Relaxed structures from a DFT study of the step O-HfCl3* + H2 → O-HfHCl2* + HCl (earlier: HfCl4 binds at O-H and loses Cl as HCl) on α-cristobalite SiO2(101) with 4.9 single silanols per nm²

They can include metastable forms, forms that only their symmetry keeps from distorting, and reference structures, such as a clean host or a free molecule. Many lattices were held, and may come from another functional. Learned potentials proposed many of the starting structures, and made any amorphous part.

A slab (3 Cl, 15 H, 1 Hf, 64 O and 32 Si atoms), relaxed in HSE06-D3(BJ) with the first 40 atoms held:
115
Lattice="12.8567 0 0 -2.0524 12.6918 0 0 0 21" pbc="T T F"
H 7.08 2.814 4.75
H 3.353 5.987 4.75
H -0.375 9.16 4.75
H 8.755 12.333 4.75
H 1.73 0.184 5.224
H 10.859 3.357 5.224
H 7.132 6.53 5.224
H 3.405 9.703 5.224
O 5.86 1.102 6.082
Si 6.589 2.542 6.105
O 2.133 4.275 6.082
Si 2.862 5.715 6.105
O 11.262 7.448 6.082
Si -0.866 8.888 6.105
O 7.535 10.621 6.082
Si 8.264 12.061 6.105
O 9.267 0.518 6.524
O 5.539 3.691 6.524
O 1.812 6.864 6.524
O 10.941 10.037 6.524
Si 2.254 0.295 6.593
O 0 2.816 6.648
Si 11.383 3.467 6.593
O 9.129 5.989 6.648
Si 7.656 6.64 6.593
O 5.402 9.162 6.648
Si 3.929 9.813 6.593
O 1.675 12.335 6.648
O 2.383 1.84 7.04
O 11.512 5.013 7.04
O 7.785 8.186 7.04
O 4.058 11.358 7.04
Si 5.232 0.017 7.095
Si 1.505 3.19 7.095
Si 10.634 6.363 7.095
Si 6.907 9.536 7.095
O 7.806 2.577 7.164
O 4.078 5.75 7.164
O 0.351 8.923 7.164
O 9.481 12.096 7.164
Si 9.103 1.72 7.602
O 10.405 2.67 7.607
Si 5.376 4.896 7.599
O 6.679 5.845 7.606
Si 1.645 8.064 7.591
O 2.949 9.016 7.608
Si 10.782 11.239 7.601
O -0.776 12.195 7.604
O 5.232 0.647 8.58
O 1.526 3.816 8.573
O 10.642 6.995 8.574
O 6.964 10.152 8.578
O 8.896 1.156 9.103
O 5.174 4.354 9.103
O 1.415 7.458 9.065
O 10.622 10.671 9.1
Si 4.588 0.386 10.03
O 0.09 2.14 9.991
Si 0.873 3.553 10.015
O 9.275 5.293 10.014
Si 10.02 6.729 10.032
O 5.53 8.461 9.969
Si 6.33 9.863 10.021
O 1.76 11.662 10
O 3.596 1.578 10.445
O -0.146 4.747 10.366
O 8.985 7.904 10.41
O 5.294 11.059 10.352
Si 9.388 1.334 10.635
Si 5.666 4.538 10.631
Si 1.925 7.644 10.581
Si 11.089 10.872 10.637
O 3.402 7.025 10.739
O 10.864 0.738 10.829
O 7.142 3.937 10.814
O -0.297 10.27 10.9
O 2.05 9.203 10.955
O -1.673 12.431 11.03
O 5.788 0.358 11.116
Si 12.401 1.111 11.12
O 9.468 2.881 11.065
O 2.045 3.569 11.117
Si 8.677 4.283 11.133
O 5.756 6.086 11.08
O 11.21 6.768 11.116
Si 4.914 7.456 11.073
Si 1.261 10.595 11.113
O 7.465 9.871 11.158
Si 5.052 12.203 11.448
Si 3.366 2.751 11.543
Si -0.36 5.88 11.502
Si 8.809 9.047 11.549
O 8.367 0.493 11.581
O 4.648 3.728 11.58
O 0.928 6.856 11.572
O 10.041 10.084 11.564
O 5.054 8.284 12.468
O -0.284 1.801 12.583
O 8.816 4.972 12.598
O 1.65 11.195 12.563
O -0.709 5.184 12.924
H 5.037 10.492 12.913
O 4.675 11.392 12.861
H 0.543 1.633 13.044
O 3.026 2.155 13.004
H 9.697 4.993 12.986
O 8.684 8.407 13.021
H -0.369 4.3 13.086
H 8.404 7.493 13.095
H 4.612 7.991 13.267
H 3.755 1.931 13.596
Hf 2.689 11.522 14.133
Cl 5.604 1.021 14.456
Cl 3.61 9.56 15.054
Cl 0.936 11.756 15.634

A slab (2 Cl, 16 H, 1 Hf, 64 O and 32 Si atoms), relaxed in r2SCAN+rVV10 with the first 40 atoms held:
115
Lattice="12.8567 0 0 -2.0524 12.6918 0 0 0 21" pbc="T T F"
H 7.08 2.814 4.75
H 3.353 5.987 4.75
H -0.375 9.16 4.75
H 8.755 12.333 4.75
H 1.73 0.184 5.224
H 10.859 3.357 5.224
H 7.132 6.53 5.224
H 3.405 9.703 5.224
O 5.86 1.102 6.082
Si 6.589 2.542 6.105
O 2.133 4.275 6.082
Si 2.862 5.715 6.105
O 11.262 7.448 6.082
Si -0.866 8.888 6.105
O 7.535 10.621 6.082
Si 8.264 12.061 6.105
O 9.267 0.518 6.524
O 5.539 3.691 6.524
O 1.812 6.864 6.524
O 10.941 10.037 6.524
Si 2.254 0.295 6.593
O 0 2.816 6.648
Si 11.383 3.467 6.593
O 9.129 5.989 6.648
Si 7.656 6.64 6.593
O 5.402 9.162 6.648
Si 3.929 9.813 6.593
O 1.675 12.335 6.648
O 2.383 1.84 7.04
O 11.512 5.013 7.04
O 7.785 8.186 7.04
O 4.058 11.358 7.04
Si 5.232 0.017 7.095
Si 1.505 3.19 7.095
Si 10.634 6.363 7.095
Si 6.907 9.536 7.095
O 7.806 2.577 7.164
O 4.078 5.75 7.164
O 0.351 8.923 7.164
O 9.481 12.096 7.164
Si 9.106 1.719 7.607
O 10.409 2.673 7.617
Si 5.379 4.896 7.607
O 6.683 5.848 7.616
Si 1.645 8.062 7.595
O 2.952 9.016 7.619
Si 10.783 11.238 7.604
O -0.773 12.197 7.614
O 5.23 0.647 8.586
O 1.532 3.834 8.57
O 10.65 7.008 8.572
O 6.966 10.163 8.578
O 8.908 1.156 9.113
O 5.186 4.369 9.125
O 1.398 7.447 9.067
O 10.614 10.66 9.102
Si 4.567 0.413 10.037
O 0.069 2.161 9.971
Si 0.852 3.579 10.007
O 9.23 5.325 9.996
Si 9.993 6.757 10.021
O 5.486 8.494 9.964
Si 6.304 9.891 10.017
O 1.718 11.696 10.03
O -0.172 4.781 10.338
O 5.276 11.107 10.323
O 3.59 1.636 10.414
O 8.966 7.954 10.365
Si 9.399 1.355 10.648
Si 1.905 7.647 10.586
Si 11.079 10.875 10.642
Si 5.66 4.574 10.663
O 3.381 7.011 10.755
O 10.872 0.748 10.876
O 7.131 3.958 10.885
O 2.055 9.216 10.932
O -0.317 10.242 10.916
O -1.648 12.444 11.004
O 5.76 0.388 11.143
Si 12.421 1.125 11.119
O 9.483 2.912 11.057
O 2.006 3.598 11.136
Si 8.68 4.312 11.145
O 5.76 6.131 11.106
O 11.164 6.784 11.134
Si 4.886 7.489 11.083
Si 1.24 10.597 11.13
O 7.424 9.894 11.176
Si 5.044 12.239 11.441
Si 3.343 2.785 11.541
Si -0.394 5.895 11.497
Si 8.781 9.067 11.539
O 8.358 0.53 11.593
O 4.614 3.782 11.605
O 0.892 6.878 11.584
O 10.004 10.123 11.575
O 4.994 8.358 12.463
O -0.219 1.821 12.577
O 8.874 5.018 12.599
O 1.614 11.171 12.594
O 4.7 11.4 12.85
O -0.75 5.17 12.909
H 5.029 10.481 12.873
H 0.655 1.718 12.977
O 2.998 2.147 12.989
H 9.774 5.033 12.954
H 8.474 7.431 13.031
O 8.661 8.375 12.99
H -0.389 4.29 13.067
H 4.539 8.083 13.266
H 3.732 1.881 13.566
Hf 2.778 11.447 14.102
Cl 5.559 0.996 14.517
H 3.663 9.879 14.499
Cl 1.344 11.152 15.9

A slab (2 Cl, 16 H, 1 Hf, 64 O and 32 Si atoms), relaxed in rev-vdW-DF2 with the first 40 atoms held:
115
Lattice="12.8567 0 0 -2.0524 12.6918 0 0 0 21" pbc="T T F"
H 7.08 2.814 4.75
H 3.353 5.987 4.75
H -0.375 9.16 4.75
H 8.755 12.333 4.75
H 1.73 0.184 5.224
H 10.859 3.357 5.224
H 7.132 6.53 5.224
H 3.405 9.703 5.224
O 5.86 1.102 6.082
Si 6.589 2.542 6.105
O 2.133 4.275 6.082
Si 2.862 5.715 6.105
O 11.262 7.448 6.082
Si -0.866 8.888 6.105
O 7.535 10.621 6.082
Si 8.264 12.061 6.105
O 9.267 0.518 6.524
O 5.539 3.691 6.524
O 1.812 6.864 6.524
O 10.941 10.037 6.524
Si 2.254 0.295 6.593
O 0 2.816 6.648
Si 11.383 3.467 6.593
O 9.129 5.989 6.648
Si 7.656 6.64 6.593
O 5.402 9.162 6.648
Si 3.929 9.813 6.593
O 1.675 12.335 6.648
O 2.383 1.84 7.04
O 11.512 5.013 7.04
O 7.785 8.186 7.04
O 4.058 11.358 7.04
Si 5.232 0.017 7.095
Si 1.505 3.19 7.095
Si 10.634 6.363 7.095
Si 6.907 9.536 7.095
O 7.806 2.577 7.164
O 4.078 5.75 7.164
O 0.351 8.923 7.164
O 9.481 12.096 7.164
Si 9.107 1.715 7.628
O 10.419 2.674 7.648
Si 5.38 4.891 7.629
O 6.693 5.849 7.647
Si 1.646 8.057 7.617
Si 10.783 11.233 7.625
O -0.763 12.196 7.646
O 2.961 9.016 7.65
O 5.233 0.656 8.599
O 1.536 3.843 8.582
O 10.653 7.019 8.583
O 6.97 10.172 8.591
O 8.899 1.139 9.143
O 1.385 7.428 9.095
O 10.588 10.646 9.129
O 5.176 4.35 9.154
O 0.08 2.137 9.991
Si 0.847 3.578 10.025
O 9.235 5.307 10.014
Si 9.987 6.759 10.039
O 5.49 8.478 9.986
Si 6.299 9.895 10.037
O 1.727 11.674 10.047
Si 4.562 0.414 10.059
O 5.244 11.107 10.336
O 3.556 1.632 10.434
O -0.206 4.774 10.351
O 8.935 7.951 10.382
Si 1.918 7.616 10.622
Si 9.414 1.328 10.686
Si 5.675 4.547 10.7
Si 11.087 10.844 10.674
O 3.397 6.95 10.777
O 10.89 0.688 10.903
O 7.148 3.898 10.91
O -0.305 10.172 10.909
O 2.104 9.192 10.977
O 9.537 2.893 11.104
Si 4.902 7.465 11.121
O -1.597 12.419 11.055
O 5.75 0.413 11.188
Si 12.443 1.098 11.159
O 1.999 3.627 11.175
Si 8.7 4.29 11.183
O 5.807 6.112 11.153
O 11.159 6.81 11.171
O 7.415 9.921 11.217
Si 1.251 10.568 11.157
Si -0.411 5.884 11.535
Si 5.029 12.232 11.485
Si 3.329 2.781 11.584
O 0.902 6.852 11.641
Si 8.764 9.057 11.584
O 10.011 10.104 11.636
O 8.365 0.514 11.651
O 4.624 3.763 11.665
O 4.992 8.347 12.51
O -0.211 1.812 12.625
O 8.883 5.01 12.646
O 1.587 11.153 12.64
O -0.795 5.142 12.948
H 4.998 10.444 12.907
O 4.672 11.377 12.897
H 0.674 1.712 13.031
O 2.962 2.135 13.038
H 9.795 5.014 13.005
O 8.617 8.348 13.038
H -0.437 4.247 13.096
H 8.483 7.383 13.064
H 4.553 8.046 13.325
H 3.701 1.857 13.623
Hf 2.737 11.425 14.17
Cl 5.523 0.977 14.597
H 3.64 9.857 14.575
Cl 1.279 11.115 15.954

A slab (2 Cl, 16 H, 1 Hf, 64 O and 32 Si atoms), relaxed in PBEsol with the first 40 atoms held:
115
Lattice="12.8567 0 0 -2.0524 12.6918 0 0 0 21" pbc="T T F"
H 7.08 2.814 4.75
H 3.353 5.987 4.75
H -0.375 9.16 4.75
H 8.755 12.333 4.75
H 1.73 0.184 5.224
H 10.859 3.357 5.224
H 7.132 6.53 5.224
H 3.405 9.703 5.224
O 5.86 1.102 6.082
Si 6.589 2.542 6.105
O 2.133 4.275 6.082
Si 2.862 5.715 6.105
O 11.262 7.448 6.082
Si -0.866 8.888 6.105
O 7.535 10.621 6.082
Si 8.264 12.061 6.105
O 9.267 0.518 6.524
O 5.539 3.691 6.524
O 1.812 6.864 6.524
O 10.941 10.037 6.524
Si 2.254 0.295 6.593
O 0 2.816 6.648
Si 11.383 3.467 6.593
O 9.129 5.989 6.648
Si 7.656 6.64 6.593
O 5.402 9.162 6.648
Si 3.929 9.813 6.593
O 1.675 12.335 6.648
O 2.383 1.84 7.04
O 11.512 5.013 7.04
O 7.785 8.186 7.04
O 4.058 11.358 7.04
Si 5.232 0.017 7.095
Si 1.505 3.19 7.095
Si 10.634 6.363 7.095
Si 6.907 9.536 7.095
O 7.806 2.577 7.164
O 4.078 5.75 7.164
O 0.351 8.923 7.164
O 9.481 12.096 7.164
Si 9.109 1.717 7.624
O 10.417 2.674 7.636
Si 5.382 4.896 7.628
O 6.693 5.848 7.633
Si 1.646 8.059 7.611
O 2.958 9.018 7.639
Si 10.783 11.237 7.619
O -0.765 12.194 7.634
O 5.226 0.627 8.607
O 1.539 3.828 8.584
O 10.656 7.008 8.581
O 6.976 10.158 8.591
O 8.916 1.162 9.146
O 1.39 7.442 9.091
O 10.587 10.677 9.129
O 5.196 4.403 9.169
O 0.069 2.138 9.987
Si 0.848 3.567 10.022
O 9.215 5.313 10.002
Si 9.982 6.752 10.03
O 5.465 8.477 9.96
Si 6.295 9.876 10.029
Si 4.561 0.408 10.07
O 1.681 11.699 10.084
O -0.197 4.768 10.336
O 5.265 11.106 10.318
O 3.599 1.655 10.437
O 8.947 7.955 10.361
Si 1.878 7.637 10.627
Si 9.386 1.361 10.698
Si 5.647 4.618 10.727
Si 11.041 10.875 10.682
O 3.36 7.009 10.825
O -0.357 10.213 10.943
O 10.865 0.761 10.964
O 7.118 3.997 10.987
O 2.031 9.211 10.984
O 9.462 2.919 11.127
Si 4.86 7.533 11.146
O -1.657 12.44 11.086
O 5.746 0.371 11.195
Si 12.425 1.14 11.182
O 1.99 3.607 11.174
Si 8.682 4.341 11.205
O 5.747 6.173 11.202
O 11.146 6.79 11.162
O 7.394 9.877 11.219
Si 1.196 10.589 11.177
Si -0.424 5.867 11.519
Si 5.037 12.21 11.476
O 8.347 0.517 11.643
Si 3.335 2.792 11.584
O 0.868 6.854 11.631
Si 8.755 9.037 11.575
O 9.967 10.119 11.624
O 4.596 3.809 11.664
O 4.973 8.469 12.49
O -0.18 1.879 12.625
O 8.949 5.08 12.642
O 1.545 11.141 12.67
H 5.01 10.36 12.786
O -0.819 5.107 12.916
H 9.887 5.073 12.941
O 4.708 11.311 12.867
H 0.734 1.815 12.976
O 2.967 2.141 13.03
H -0.498 4.189 13.021
H 8.558 7.334 13.022
O 8.634 8.308 13.014
H 4.318 8.468 13.232
H 3.695 1.77 13.582
Hf 2.804 11.265 14.106
H 3.644 9.597 14.281
Cl 5.449 0.837 14.579
Cl 1.576 10.762 15.995

A slab (2 Cl, 16 H, 1 Hf, 64 O and 32 Si atoms), relaxed in HSE06-D3(BJ) with the first 40 atoms held:
115
Lattice="12.8567 0 0 -2.0524 12.6918 0 0 0 21" pbc="T T F"
H 7.08 2.814 4.75
H 3.353 5.987 4.75
H -0.375 9.16 4.75
H 8.755 12.333 4.75
H 1.73 0.184 5.224
H 10.859 3.357 5.224
H 7.132 6.53 5.224
H 3.405 9.703 5.224
O 5.86 1.102 6.082
Si 6.589 2.542 6.105
O 2.133 4.275 6.082
Si 2.862 5.715 6.105
O 11.262 7.448 6.082
Si -0.866 8.888 6.105
O 7.535 10.621 6.082
Si 8.264 12.061 6.105
O 9.267 0.518 6.524
O 5.539 3.691 6.524
O 1.812 6.864 6.524
O 10.941 10.037 6.524
Si 2.254 0.295 6.593
O 0 2.816 6.648
Si 11.383 3.467 6.593
O 9.129 5.989 6.648
Si 7.656 6.64 6.593
O 5.402 9.162 6.648
Si 3.929 9.813 6.593
O 1.675 12.335 6.648
O 2.383 1.84 7.04
O 11.512 5.013 7.04
O 7.785 8.186 7.04
O 4.058 11.358 7.04
Si 5.232 0.017 7.095
Si 1.505 3.19 7.095
Si 10.634 6.363 7.095
Si 6.907 9.536 7.095
O 7.806 2.577 7.164
O 4.078 5.75 7.164
O 0.351 8.923 7.164
O 9.481 12.096 7.164
Si 9.104 1.72 7.601
O 10.406 2.67 7.607
Si 5.377 4.896 7.6
O 6.679 5.845 7.605
Si 1.645 8.063 7.59
O 2.948 9.016 7.608
Si 10.782 11.239 7.6
O -0.777 12.194 7.604
O 5.236 0.64 8.584
O 1.529 3.817 8.574
O 10.643 7 8.571
O 6.966 10.146 8.58
O 8.9 1.159 9.103
O 5.176 4.361 9.107
O 1.415 7.446 9.059
O 10.613 10.67 9.098
Si 4.593 0.385 10.035
O 0.102 2.137 9.991
Si 0.88 3.552 10.018
O 9.274 5.298 10.008
Si 10.019 6.734 10.028
O 5.525 8.467 9.985
Si 6.331 9.865 10.024
O 1.759 11.665 10.014
O 5.304 11.071 10.344
O 3.608 1.584 10.442
O -0.141 4.743 10.374
O 8.984 7.907 10.408
Si 9.397 1.344 10.631
Si 5.668 4.546 10.635
Si 1.924 7.64 10.574
Si 11.087 10.867 10.632
O 3.4 7.019 10.741
O 10.872 0.744 10.826
O 7.145 3.944 10.816
O 2.052 9.201 10.933
O -0.3 10.258 10.881
O -1.669 12.426 11.027
O 5.791 0.356 11.126
Si 12.411 1.108 11.118
O 9.475 2.89 11.06
O 2.05 3.566 11.124
Si 8.68 4.29 11.131
O 5.756 6.093 11.089
O 11.21 6.769 11.111
Si 4.907 7.46 11.086
Si 1.254 10.587 11.114
O 7.464 9.872 11.163
Si 5.068 12.214 11.443
Si 3.375 2.751 11.546
Si -0.361 5.883 11.502
O 8.377 0.506 11.58
O 4.652 3.733 11.584
O 0.926 6.859 11.571
Si 8.809 9.047 11.551
O 10.04 10.084 11.565
O 5.029 8.285 12.485
O -0.276 1.794 12.584
O 8.823 4.981 12.594
O 1.624 11.157 12.577
O -0.717 5.195 12.927
H 5.068 10.499 12.918
O 4.715 11.402 12.861
H 0.563 1.648 13.031
O 3.041 2.147 13.005
H 9.705 4.995 12.983
O 8.682 8.403 13.02
H -0.371 4.316 13.1
H 8.413 7.484 13.091
H 4.542 8.013 13.266
H 3.772 1.883 13.582
Hf 2.765 11.407 14.097
H 3.666 9.851 14.477
Cl 5.53 0.943 14.58
Cl 1.311 11.053 15.862
